formula & system & theory & closest Ni-Mo approach [Å] & QTAIM (Bader) atomic charge of the Ni solute [e] & change in grain boundary normal expansion with respect to the clean boundary [Å] \\
\hline
Ni solute at the Σ9 (221)[1-10] STGB in bcc Mo & dopant on Mo site, 3.36 dopant atoms/nm² & DFT (r2SCAN) & 2.36 & -0.72 & -0.22 \\